Simulation summary

(20-1)-oriented monoclinic ScHf5N5 surface (C2/m, no. 12) / r²SCAN / specific surface energy: 1.7 J m-2
(112)-oriented orthorhombic LiAsF6·H2O surface (Imma, no. 74) / r²SCAN+rVV10 / specific surface energy: 0.3 J m-2
LaOsGe3 (I4mm), (103) surface / r²SCAN / specific surface energy: 1.3 J m-2
(010)-oriented orthorhombic ordered Mg0.75Hg0.25O surface (Pmn21, no. 31) / r²SCAN+rVV10 / specific surface energy: 1.2 J m-2
(101)-oriented tetragonal Li2LaTa2O7 surface (I4/mmm, no. 139) / r²SCAN / specific surface energy: 1.1 J m-2
(010)-oriented orthorhombic CsYHgSe3 surface (Cmcm, no. 63) / r²SCAN / specific surface energy: 0.2 J m-2
(11-20)-oriented rhombohedral InSbTe3 surface (R3m, no. 160) / r²SCAN / specific surface energy: 0.3 J m-2
V6Ni16Si7 (Fm-3m), (111) surface / r²SCAN / specific surface energy: 2.3 J m-2